Computed values

crystal	space group	case	theory	photodiode 3 dB bandwidth [GHz]	photodiode quantum efficiency (QE) at 365 nm [%]	bandwidth-efficiency product [GHz]	photocurrent density at saturation [A/cm²]
MgMo3S4	No. 2	wavelength: 365, thickness: 1000, diameter: 30, bias: 2, gap: HSE06, bands: semilocal	a photodiode's simulation (drift-diffusion, with HSE06's gap and AMSET on r²SCAN's bands)	4.22	100	4.22	503.5